Compound & System & Theory & d_min(Ti_ads-Rh_surf) [Å] \\
\hline
TiCl4 adsorbed on the clean Rh(111) surface & not dissociated, surface concentration 1.01E14 cm-2 & rev-vdW-DF2 & 2.14 \\